{"formula": "HBr* → Br* + H* on Br-precovered Mo(321) (7.2 Br atoms/nm²)", "case": "1.11 nm² cell", "xc": "RPBE//rev-vdW-DF2", "remark": "not checked against measurements", "reaction energy relative to isolated adsorbed species, without coadsorbate interactions [eV]": -1.99}
{"formula": "bismuth interstitial in amorphous Ta36Si14N50", "case": "relaxed from the largest voids, mean over sites", "xc": "DFT-r2SCAN", "remark": "this method missed its lab check; a learned potential made the glass; some hops end in hardly any well; the glass settled further at some sites; an estimate, as the glass settled further at some sites; other atoms move most in some hops; single hops understate the barrier to diffusion", "saddle-point solution energy of the lowest-barrier hop vs. bulk Bi [eV]": 4.95}
{"formula": "tetragonal AlInP2", "sg": "P-4m2", "case": "Ta on the In site", "xc": "DD-RSH-CAM", "PL FWHM (300 K, hole capture, initial charge 0) [eV]": 0.22}
{"formula": "In_Al point defect close to the interface of amorphous Al2O3 on amorphous In3GaZn2O8", "case": "1.0 Å into the amorphous Al2O3 from interface 2, at a site bonded to 5 O", "xc": "DFT-HSE06", "remark": "one site in one model; shallow levels aren't counted", "stable charge state across the a-In3GaZn2O8 band gap [e]": 0.00}
{"formula": "hydroxylated anatase TiO2(001), with 4.7 terminal OH per nm²", "case": "C atom (in C11H24N3Zr; bonded to 3 H and N; one of 6 alike) of reacted ZrCp(NMe2)3 (turned into C11H24N3Zr (with H from the slab, on O)), coverage 0.78 per nm²", "xc": "HSE06 ΔSCF on r²SCAN+rVV10 geometries", "remark": "its lab check passed, but had no case like this; the real surface's full reconstruction is left out; other products may be lower", "EB(C 1s) (adsorbate-free surface E_vac = 0, calibrated to one experimental line) [eV]": 290.67}
{"formula": "aminated monoclinic HfO2(001), with 3.8 bridging NH2 and 3.8 bridging OH per nm², then modified (added HF: 0.9 per nm²)", "case": "recoil ejection of F from the surface, kick along the outward normal to the F atom, which has 2 F-Hf bonds to the surface and lies 1.60 Å below the highest atom, 1.06 nm² cell at 0 K, one trajectory after a recoil of 10.18 eV", "xc": "r²SCAN molecular dynamics", "remark": "the fragment may still share charge with the slab where its flight was stopped", "ΔPE at 5.38 fs [eV]": 0.89, "ΔPE at 11.12 fs [eV]": 2.18, "ΔPE at 16.24 fs [eV]": 2.93, "ΔPE at 22.74 fs [eV]": 3.55, "ΔPE at 28.41 fs [eV]": 3.89, "ΔPE at 35.51 fs [eV]": 4.16}
{"formula": "hydroxyl-terminated wurtzite ZnO(0001) with bridging OH at a surface density of 5.6 nm⁻²", "case": "In atom (in C6H15InN; bonded to 2 C, and to 2 O of the surface) of the adsorbed product of the step O-H* + InMe2(dmp) → O-InMe(dmp)* + CH4 (dmp = 3-dimethylaminopropyl), coverage 0.92 per nm²", "xc": "PBEsol ΔSCF on r²SCAN+rVV10 geometries", "remark": "not checked against measurements; the slab has an unscreened polarization field; the product may have lower forms", "core-level In 3d5/2 binding-energy shift (relative to In bonded to 3 C and N in gaseous InMe2(dmp)) [eV]": -1.81}
{"formula": "a-GaZnO (Ga:Zn = 2:1)", "case": "Zn atom (neighbours O at 1.96, 1.98, 2.01 and 2.05 Å; nearest metal Ga at 2.71 Å; 6.53 Å from the defect) at an O vacancy holding one H (charge 0; as H on metal; the missing O was bonded to 2 Ga and 1 Zn; nearest metals Ga at 1.6 Å, Zn at 1.8 Å, Ga at 3.0 Å, Zn at 3.3 Å and Ga at 3.4 Å)", "xc": "DFT-r2SCAN", "remark": "not checked against measurements; a learned potential made the glass; the isotropic part lacks core polarization; this form is never the stable one in HSE06", "isotropic value of the ⁶⁷Zn hyperfine A tensor [MHz]": 5.1, "smallest-magnitude principal value of the ⁶⁷Zn hyperfine tensor [MHz]": 4.6, "⁶⁷Zn HFC tensor principal value of intermediate magnitude [MHz]": 5.3, "largest-magnitude ⁶⁷Zn A-tensor principal component [MHz]": 5.5}
{"formula": "silylated a-SiO2 (OSiMe3: 2.1 nm⁻², OH: 2.1 nm⁻²)", "case": "etch step (*O)3Si(OH) + HF(g) + NH3(g) → (*O)2SiF(OH) + *OH + NH3(g) (HF breaking the Si-O back bond, with NH3 as the proton's relay), at the Si that starts bonded to O at 1.60, O at 1.61, O at 1.62 and O at 1.65 Å, whose 1.61 Å bond breaks, 1.45 nm² cell", "xc": "RPBE//r²SCAN+rVV10", "remark": "not checked against measurements; one patch of a glass that a learned potential made; one site of one small amorphous model", "energy of reaction for infinitely separated reactants and products [eV]": 1.30, "E(separated products) − E(separated reactants) at the best site found [eV]": -0.65, "energy of the adsorbed products relative to the separated reactants [eV]": 1.07}
{"formula": "diamond-cubic germanium", "sg": "Fd-3m", "case": "Ga on a lattice site adjacent to the vacancy, at the measured lattice, charge -2, spin 1/2, about Cs symmetry, nucleus: Ge with 3 Ge at 2.49 to 2.52 Å, with the most spin, mean of 2 alike", "xc": "DFT-HSE06", "remark": "probably depends on the cell's size; sensitive to the k-mesh; the isotropic part lacks core polarization", "a_iso(⁷³Ge) [MHz]": -163, "anisotropic ⁷³Ge hyperfine coupling constant b (A∥ = a + 2b) [MHz]": -7.22}
{"formula": "C migration toward the surface in the N-terminated ε-phase TaN(10-11) slab", "case": "1.2 C atoms/nm², from its most stable site up to 2.15 Å deep to that on the surface", "xc": "BEEF-vdW on rescaled rev-vdW-DF2 geometries", "remark": "not checked against measurements; a host atom moved far off its site; metastable, as a structure with a displaced host atom lies lower", "energy barrier for the entire pathway, neglecting zero-point vibrational energy [eV]": 1.16}
{"formula": "cubic Al3InAs4", "sg": "P-43m", "case": "O on the As site, an ordered alloy", "xc": "DD-RSH-CAM", "remark": "this method missed its lab check", "charge-state transition level (1+/1−) referenced to the VBM [eV]": 1.08, "charge-state transition level (1+/1−) under the CBM [eV]": 1.17}